First-principles data

compound & symmetry & system & theory & remark & result \\
\hline
RbCd$_{4}$As$_{3}$ & R$\bar{3}$m & biaxially strained by +2% in the (0001) plane & DFT-LDA & doubtful & density of states within about 0.2 eV of the Fermi level 0.051 states/eV per atom \\
Ag$_{2}$CuSn & P3m1 & P = 5 GPa & DFT (PBE) & - & density of states within about 0.2 eV of the Fermi level 0.327 states/eV per atom; mean Fermi velocity 9.472 10⁵ m/s \\